First-principles data

gas-phase dissociative electron attachment e⁻ + SiCl2(OMe2) → SiCl(OMe2)⁻ (as loosely held pieces) + Cl by ωB97M-V//ωB97X-D3(BJ) (remark: not checked against measurements) → minimum energy thermochemically required for the reaction at 0 K 3.86 eV
the gas-phase dissociative ionization e⁻ + Co(CO)(NO)(OH2) → Co(NO)(OH2) + CO⁺ + 2 e⁻ by r2SCAN-D4//ωB97X-D3(BJ) (remark: not checked against measurements) → minimum energy thermochemically required for the reaction at 0 K 15.86 eV
electron-impact polar dissociation of FeBr gas to Br⁻ + Fe⁺ by ωB97M-V//ωB97X-D3(BJ) (remark: not checked against measurements; a ground state's spin is unsure) → minimum energy thermochemically required for the reaction at 0 K 7.49 eV
the gas-phase dissociative ionization e⁻ + Ru(PH3) → Ru⁺ + PH3 + 2 e⁻ by PBE0-D3(BJ)//ωB97X-D3(BJ) (remark: not checked against measurements; a species has a lower, rearranged form; an atom's spin-orbit lowering may be too small) → minimum energy thermochemically required for the reaction at 0 K 8.40 eV